DFT results

According to r2SCAN meta-GGA, tetragonal Nb$_2$HfGe$_2$ in P4/mbm has a real part ε$_1$ of the complex permittivity for 633 nm light of 4.2 and an imaginary part of the dielectric constant at a wavelength of 633 nm of 22.
At the r2SCAN meta-GGA level, tetragonal Ga$_2$Ni$_9$Fe in P4/mmm shows a volume of 11.0 A^3/atom.
At the r2SCAN meta-GGA level, CoRuP in P4/nmm shows a mean Bader charge on cobalt atoms of 0.19 e, a mean Bader charge on ruthenium atoms of 0.19 e and a mean Bader charge on phosphorus atoms of -0.38 e.
At the r2SCAN meta-GGA level, Ti4AuZn3 in Pmma shows a size of the spin moment per titanium atom with spin-orbit interaction included of 0.85 μ_B and a net spin moment with SOC of 4.34 μB per formula unit.
According to r2SCAN meta-GGA, orthorhombic ScBiO$_3$ in Pcca has a D$_{calc}$ of 6.63 g/cm³.
At the r2SCAN meta-GGA level, orthorhombic ZnBaO$_2$ in Cmcm shows a stiffness matrix element C$_{11}$ of 194 GPa, a stiffness matrix element C$_{12}$ of 73.9 GPa, a stiffness matrix element C$_{13}$ of 47.8 GPa, a stiffness matrix element C$_{22}$ of 184 GPa, a stiffness matrix element C$_{23}$ of 63.1 GPa and a stiffness matrix element C$_{33}$ of 165 GPa.
According to r2SCAN meta-GGA, tetragonal GaTiRu$_2$ in P4/mmm has a modulus of elasticity in shear of 102 GPa, a Young's modulus of 267 GPa, a lateral contraction ratio ν of 0.31, a D$_{calc}$ of 9.58 g/cm³, a K of 231 GPa and an A^U of 0.05.
At the r2SCAN+rVV10 level, monoclinic RhSbTe$_4$ in P2/m shows a worst-axis ρ$_{0λ}$ of 22.7 ×10⁻¹⁶ Ω m².